First-principles data

(101) face of α-cristobalite SiO2, hydroxylated with 4.9 single silanols per nm², then loaded with 2.5 HCl per nm², one impact of a neutral 25 eV Ar atom, incident along the normal, aimed at a point 0.1 Å from the highest Si atom, on a line that passes 1.16 Å from H 0.5 Å above the top and 0.81 Å from O 0.1 Å below the top, slab at 0 K, at the moment of the greatest force on the projectile by HSE06 on r2SCAN geometries (remark: not checked against measurements; one trajectory, not a mean) → E_pot relative to the resting slab plus the isolated projectile 7.07 eV
F-passivated 2×1 Si(100) surface with each dimer atom capped by a single F, one impact of a neutral 50 eV Ar atom, incident at 75° from the normal, on a line that passes 0.63 Å from F 1.5 Å above the top and 1.83 Å from F 1.5 Å above the top, slab at 0 K, at the moment of the greatest force on the projectile by r²SCAN (remark: not checked against measurements; one trajectory, not a mean) → E_pot relative to the resting slab plus the isolated projectile 13.64 eV
pristine (100)-oriented Si0.5Ge0.5 surface with p(2×2)-ordered asymmetric dimers, one impact of a neutral 5 eV H atom, incident along the normal, aimed at a point 0.1 Å from the highest Si atom, on a line that passes 0.10 Å from Si 0.9 Å below the top and 1.97 Å from Ge 3.1 Å below the top, slab at 0 K, at the moment of the greatest force on the projectile by r2SCAN+rVV10 on r2SCAN geometries (remark: not checked against measurements; one trajectory, not a mean) → E_pot relative to the resting slab plus the isolated projectile 4.69 eV
one-layer-thick 2D WS2, one impact of a neutral 25 eV H atom, incident along the normal, aimed at a point 0.1 Å from the highest W atom, on a line that passes 1.77 Å from S at the top and 1.80 Å from S at the top, slab at 0 K, at the moment of the greatest force on the projectile by r2SCAN+rVV10 on r2SCAN geometries (remark: not checked against measurements; one trajectory, not a mean) → E_pot relative to the resting slab plus the isolated projectile 24.41 eV